At the a mean-field microkinetic model on rev-vdW-DF2 (worse than guessing on published processes) level, thermal Rh ALD on Rh(111) (Rh(acac)3 + Si₂H₆) (doses: 10 Pa for 2 s then 100 Pa for 10 s, with 5 s purges, acac: acetylacetonate) (remark: this model missed its lab check; the model has no sink for the precursor's carbon, so any that stays limits growth; no growth of Rh, with solid Si favoured; that may be false, as this functional puts deposition too far uphill) shows a net growth per cycle (GPC) of Rh at 200 °C of 0.00 atoms/nm², a net growth per cycle (GPC) of Rh at 300 °C of 0.00 atoms/nm² and a net growth per cycle (GPC) of Rh at 400 °C of 0.00 atoms/nm². At the a mean-field microkinetic model on r²SCAN+rVV10//rev-vdW-DF2 (worse than guessing on published processes) level, thermal ALD of RhSi on Si-terminated MnP-type RhSi(011) (axes b < a < c) from Rh(acac)3, then SiH2I2 (doses: 10 Pa for 2 s then 100 Pa for 10 s, with 5 s purges, acac: acetylacetonate) (remark: this model missed its lab check; growth from the precursor alone may be false; the model has no sink for the precursor's carbon, so any that stays limits growth; some by-products' volatility is assumed; self-limited growth, with solid SiO2 favoured) shows a net growth per cycle (GPC) of Rh at 400 °C of 0.39 atoms/nm² and a net growth per cycle (GPC) of Si at 400 °C of 0.52 atoms/nm².